Hf₂Nb₂CN₃ (P4mm, tetragonal) / DFT (PBEsol) (remark: without LO-TO splitting) / maximum zone-center phonon frequency (no LO-TO splitting): 672 cm^-1
Na₂CdI₄ (I4̄2m, tetragonal) / BEEF-vdW (remark: doubtful: it relaxed to a cell whose proportions differ from the given one's by over 8%; without LO-TO splitting) / maximum zone-center phonon frequency (no LO-TO splitting): 131 cm^-1
K₄BaSnSe₂Te₂ (Pm, monoclinic) / DFT (r2SCAN) (remark: without LO-TO splitting) / maximum zone-center phonon frequency (no LO-TO splitting): 233 cm^-1
InGa₃AlAs₂Sb₃ (Cm, monoclinic) / PET-MAD-S 1.6 (machine-learned potential) (remark: without LO-TO splitting) / maximum zone-center phonon frequency (no LO-TO splitting): 328 cm^-1
HfZrRu₂Sb₂ (P4̄m2, tetragonal) / MACE-MPA-0 (machine-learned potential) (remark: without LO-TO splitting) / maximum zone-center phonon frequency (no LO-TO splitting): 217 cm^-1
HfPtGa (P6₃/mmc, hexagonal) / BEEF-vdW (remark: without LO-TO splitting) / maximum zone-center phonon frequency (no LO-TO splitting): 218 cm^-1
BiAlPAs (P4̄m2, tetragonal) / DFT (r2SCAN) (remark: without LO-TO splitting) / maximum zone-center phonon frequency (no LO-TO splitting): 367 cm^-1
Ba3Sr3As4P2 (P-62m) / DFT (PBEsol) (remark: without LO-TO splitting) / maximum zone-center phonon frequency (no LO-TO splitting): 367 cm^-1
Ti₂HfMoC₄ (P2/m, monoclinic) / PET-MAD-S 1.6 (machine-learned potential) (remark: without LO-TO splitting) / maximum zone-center phonon frequency (no LO-TO splitting): 724 cm^-1
Lu₂Sc₃AgSe₈ (R3m, rhombohedral) / MACE-MPA-0 (machine-learned potential) (remark: without LO-TO splitting) / maximum zone-center phonon frequency (no LO-TO splitting): 263 cm^-1
strontium scandate (Ama2, orthorhombic) / DFT (r2SCAN) (remark: without LO-TO splitting) / maximum zone-center phonon frequency (no LO-TO splitting): 736 cm^-1
InGa₅Sb₆ (R3, rhombohedral) / PET-MAD-S 1.6 (machine-learned potential) (remark: without LO-TO splitting) / maximum zone-center phonon frequency (no LO-TO splitting): 216 cm^-1
HfTiSe2Te2 (Pm), on the lattice of HfZrSe2Te2 / rVV10 (remark: without LO-TO splitting) / maximum zone-center phonon frequency (no LO-TO splitting): 234 cm^-1
CdHgZn₂Te₄ (Cm, monoclinic), uniaxial strain ∥ [100]: +1% / DFT (r2SCAN) (remark: without LO-TO splitting) / maximum zone-center phonon frequency (no LO-TO splitting): 172 cm^-1
Co₃GeAl₂ (P4/mmm, tetragonal) / DFT (r2SCAN) (remark: without LO-TO splitting) / maximum zone-center phonon frequency (no LO-TO splitting): 384 cm^-1
TaMo₃Se₇Te (P3m1, trigonal), under an applied pressure of 4.5 GPa / r²SCAN+D3(BJ) (remark: without LO-TO splitting) / maximum zone-center phonon frequency (no LO-TO splitting): 353 cm^-1
silver(II) fluoride (P2₁/c, monoclinic), -0.5% isotropic strain within the (001) plane / hybrid DFT (HSE06) (remark: without LO-TO splitting) / maximum zone-center phonon frequency (no LO-TO splitting): 474 cm^-1
Cs₂PtCl₂Br₂ (Pmm2, orthorhombic), -1% isotropic strain within the (001) plane / HISS (remark: without LO-TO splitting) / maximum zone-center phonon frequency (no LO-TO splitting): 317 cm^-1
SnHgS2 (R3m) / DFT (PBEsol) (remark: without LO-TO splitting) / maximum zone-center phonon frequency (no LO-TO splitting): 294 cm^-1
NiAl₄Ga (P4/mmm, tetragonal), in the unit cell of NiAl₄Si / PET-OMat-S (machine-learned potential) (remark: without LO-TO splitting) / maximum zone-center phonon frequency (no LO-TO splitting): 321 cm^-1
Ti₂ZnAl (I4/mmm, tetragonal) / DFT (PBEsol) (remark: without LO-TO splitting) / maximum zone-center phonon frequency (no LO-TO splitting): 344 cm^-1
theta-tantalum nitride, -0.75% isotropic strain within the (101̄0) plane / DFT (PBEsol) (remark: without LO-TO splitting) / maximum zone-center phonon frequency (no LO-TO splitting): 572 cm^-1
ZrSnPt3Se10 (P3m1), at 3 GPa / r²SCAN+D3(BJ) (remark: without LO-TO splitting) / maximum zone-center phonon frequency (no LO-TO splitting): 273 cm^-1
Ta4Mo3 (P6/mmm), on the lattice of Ta4Cr3 / hybrid DFT (HSE06) (remark: without LO-TO splitting) / maximum zone-center phonon frequency (no LO-TO splitting): 423 cm^-1